Task: estimate the r2SCAN meta-GGA result for rhombohedral Hf4In2N3 in No. 166.
Answer: ΔHf -1.1 eV/atom

Q: What does r2SCAN meta-GGA give for monoclinic AuIrNi4TaTe2 in No. 12?
A: The ΔHf is -0.2 eV/atom.